| crystal | case | method | remark | result |
|---|---|---|---|---|
| outward transport of fluorine atoms at the ZrSi$_{2}$ (021) facet terminated by silicon | c < a < b, 4.9 F nm⁻² adsorbed layer with 3 atoms per cell, most weakly bound atom from its lowest-energy site at depth 2.58 to 5.16 Å to its lowest-energy site at depth 0 to 2.58 Å, other atoms of the layer left on the surface | r2SCAN+rVV10 + harmonic transition-state theory on rescaled rev-vdW-DF2 geometries and vibrations | not checked against measurements; the saddle leads to a state with another adatom moved | log10 of the rate coefficient in 1/s at 200 °C 6.7; log10 of the rate coefficient in 1/s at 300 °C 7.8; log10 of the rate coefficient in 1/s at 400 °C 8.6 |
| Si–O scission (cluster: Si(CH$_{3}$)F$_{2}$-OSiH$_{3}$, model for: low-k OSG, etchant: aq. HF$_{2}$⁻) | with 3 extra explicit water molecules and 1 M etchant, via an associative route | ωB97M-V/C-PCM//B3LYP-D4 | this method missed its lab check; the vibrations don't confirm a saddle | TS2 free energy referenced to the free reactants (H-transfer step, T = 25 °C) 43.9 kJ/mol; free energy of the third transition state (Si-O bond breaking) with respect to the isolated reactants at 25 °C 57.4 kJ/mol |